Calculated properties

r2SCAN+rVV10 run on fluorinated hexagonal (wurtzite) ZnO(10-10) with a surface F density of 11.9 nm⁻², surface O atom (bonded to 2 Zn, and to Al of the adsorbate; 1.6 Å below the adsorbate-free surface's top heavy atom) beside reacted AlCl3 (split into AlCl2 (on F and O) and Cl (on Zn)), coverage 0.75 per nm² (remark: the surface is metastable, as it has a lower form; other products may be lower) finished: d_min(O–Zn) = 1.88 Å, longest O–Zn bond length = 1.96 Å, d(O–Al_ads) = 1.78 Å